| Compound | Symmetry | System | Theory | Remark | Result |
|---|---|---|---|---|---|
| V_Si near the SiO2/Si(110) interface | - | 6.7 Å inside the Si as measured from interface 1, site with 4 bonds to Si, EF = 0 (VBM of Si), relative to elemental Si | r2SCAN meta-GGA | one site in one model; a nearby site is lower; a lower state of another sort isn't counted; not checked against measurements | formation energy (charge +2) 4.30 eV; formation energy (charge -2) 5.16 eV |
| low-density amorphous InGaZnO4 (5.53 g/cm³) | - | Zn atom (bonded to 5 O; to 4 O without the defect; 3.63 Å from the defect) at interstitial H (charge -1; as H on metal; nearest metals Zn at 1.7 Å, Ga at 1.8 Å, Zn at 2.2 Å, Ga at 2.9 Å and Ga at 3.1 Å) | r2SCAN meta-GGA | not checked against measurements; a learned potential made the glass; usually not the lowest form at this charge; without the cell's charged background, about 0.2 eV higher per unit of positive charge; with the core hole its sign may differ | initial-state Zn 1s binding-energy shift (relative to its element's mean in the defect-free film) 0.00 eV; initial-state Zn 1s binding-energy shift (relative to the same atom without the defect) -0.14 eV |
| Rh | Fm-3m | Co on Rh's site at the 1/2⟨110⟩ edge dislocation, Burgers vector 1/2⟨110⟩, line along ⟨112⟩, glide plane (111), one defect per 9.3 Å of line | DFT (PBEsol) | - | distance from Co to its nearest atom (in the bulk) 2.65 Å; Löwdin charge of Co (in the bulk) 0.45 e; Hirshfeld moment of Co (in the bulk) 1.57 μB |
| layer of adsorbed CO on silicon-terminated NbSi2 (10-12) | - | cell cross-section 1.53 nm^2 | rev-vdW-DF2 | not checked against measurements; the surface itself rearranges; at best metastable in rev-vdW-DF2; a forced packing, past saturation | mean adsorption energy per adsorbate (negative if bound) (13.7 per nm²) -0.60 eV |